DFT (PBEsol) gives As2Ga2InSb (No. 156) an a-axis lattice constant of 4.218 Å and a cell length c of 10.34 Å.

DFT-LDA predicts that a neutral Hf vacancy defect (VHf) in Cu4Ge2Hf3 (No. 189) (27-atom supercell, referenced to the pure elements) has a ΔEf of 3.1 eV.

PBE+D3(BJ) predicts that a free-standing 2D crystal of F8SnTi (No. 65) (thickness of 2 layers) has an energy of cleavage of 0.3 J/m^2.

DFT-LDA gives the C2Zr3 (0001) surface (No. 167) (5.4 Å thin film) a density of states N(E) averaged over approximately EF ± 0.4 eV of 1.006 states/eV per atom.

HSE06@PBE predicts that the AlAs3GaIn (11-20) surface (No. 156) (6.1 Å thin film) has an EA of 4.6 eV.

r²SCAN+D3(BJ)-ATM predicts that O replacing N (ON) (site 1 of 5) in In2N5Sc2Y (No. 44) (1 out of 15) (remark: doubtful: it includes the strain energy of another functional's geometry) has a substitution energy E_sub of -2.3 eV.

HSEsol predicts that a (11-20) slab of bismuth (Bi) (thickness ~12 Å, In replacing the outermost Bi atoms) has a theoretical electronic band gap of 0.0 eV.

DFT (PBE) predicts that In2Ni (No. 140) has a formation energy from the elements of -0.1 eV atom⁻¹.